With r²SCAN, we obtain for Ba2SrGe12O27 in C2, no. 5 a r2SCAN Eg w/o SOC of 4.04 eV.
Calculations on LiNbCoAl in F-43m, no. 216 with r²SCAN yield a r2SCAN Eg w/o SOC of 0.69 eV.